{"formula": "InGaZnO4 (amorphous, quench rate = 270 K/ps)", "case": "O atom (neighbours Ga at 1.78 Å (which has 4 O), Zn at 1.89 Å (4 O), Zn at 1.96 Å (6 O); 3.32 Å from the defect) at an O vacancy (charge +2; the missing O was bonded to 1 Ga and 2 Zn; nearest metals Ga at 2.0 Å, Ga at 3.0 Å, Zn at 3.0 Å, Zn at 3.0 Å and Ga at 3.1 Å)", "xc": "r²SCAN", "remark": "not checked against measurements; a learned potential made the glass; includes a lasting rearrangement of the glass; without the cell's charged background, about 0.2 eV higher per unit of positive charge; with the core hole its sign may differ", "initial-state O 1s binding-energy shift (relative to its element's mean in the defect-free film) [eV]": 0.27, "initial-state O 1s binding-energy shift (relative to the same atom without the defect) [eV]": 0.45}